Computed values

According to r²SCAN+rVV10, the reaction C6H5* + H2O → C6H6 + OH* at a full inhibitor layer of C6H6 (bound by C6H6 → C6H5* + ½ H2; 2.7 per nm²) on bare (110) face of tungsten (1.48 nm² cell) (remark: this method missed its lab check on layers' densities and losses) has a transition-state energy (relative to the separated reactants) of -0.29 eV, a reaction energy (from the separated reactants to the adsorbed products) of -0.86 eV, a reaction energy (from the separated reactants to the separated products) of 0.58 eV and a desorption energy of the gaseous product of 1.45 eV.
According to rev-vdW-DF2//r²SCAN+rVV10, the reaction Mo(CO)6 → Mo(CO)5* + CO* at a full inhibitor layer of pyrrole (bound by pyrrole → C4H4N* + ½ H2; 3.9 per nm²) on clean TiN(100) (1.78 nm² cell) (remark: not checked against measurements; from a constrained structure, not a true saddle; the inhibitors move aside, over an unknown barrier) has a transition-state energy (relative to the separated reactants) of 1.95 eV, an activation barrier (from the adsorbed state) of 2.28 eV and a shift of the transition-state energy by the inhibitor (inhibited less uninhibited surface, each at its best site) of 2.52 eV.
According to r²SCAN+rVV10, the reaction Hf(NMe2)4 → C8H23HfN4* + H* (by C-H scission; Hf(NMe2)4 = tetrakis(dimethylamido)hafnium) at a full inhibitor layer of 1,2-ethanedithiol (bound by ethanedithiol → C2H5S2* + ½ H2; 3.2 per nm²), less one molecule per cell, on bare Ru(0001) (1.57 nm² cell) (remark: not checked against measurements) has a transition-state energy (relative to the separated reactants) of -0.28 eV, an activation barrier (from the adsorbed state) of 0.86 eV, a shift of the transition-state energy by the inhibitor (inhibited less uninhibited surface, each at its best site) of 3.29 eV and a reaction energy (from the separated reactants to the adsorbed products) of -1.20 eV.
According to ωB97M-V//r²SCAN+rVV10, the reaction MoO2Cl2 → MoO2Cl* + Cl* at a full inhibitor layer of butanethiol (bound by BuSH + OH* → C4H9S* + H2O; 3.8 per nm²) on (-111) facet of monoclinic HfO2 bearing 2.3 terminal and 2.3 bridging hydroxyl (OH) groups per square nanometer (1.31 nm² cell) (remark: not checked against measurements; the top may be a constrained point on the way into the layer; the top of the way in, as none of the reaction's own was located) has a transition-state energy (relative to the separated reactants) of -0.44 eV.
At the optB88-vdW//r²SCAN+rVV10 level, the reaction Rh(acac)3 → Rh(acac)2* + acac* (Rh(acac)3 = tris(acetylacetonato)rhodium) on bare Cu(111) (1.48 nm² cell) (remark: r2SCAN+rVV10 missed its lab check on barriers) shows a transition-state energy (relative to the separated reactants) of 0.21 eV.
According to rev-vdW-DF2//r²SCAN+rVV10, the reaction O-[C3H9Si]* + Ru(EtCp)(NC4H4) → O-Ru(NC4H4)* + [C3H9Si]EtCp (Ru(EtCp)(NC4H4) = (ethylcyclopentadienyl)(pyrrolyl)ruthenium) at a full inhibitor layer of (dimethylamino)trimethylsilane (bound by SiMe3(NMe2) + H* → SiC3H9* + C2H7N; 2.8 per nm²) on amorphous SiO2 with 4.1×10¹⁴ OH/cm² (1.45 nm² cell) (remark: not checked against measurements; from a constrained structure, not a true saddle; one patch of a glass that a learned potential made; the slab has a lower form) has a transition-state energy (relative to the separated reactants) of 4.00 eV and an activation barrier (from the adsorbed state) of 4.54 eV.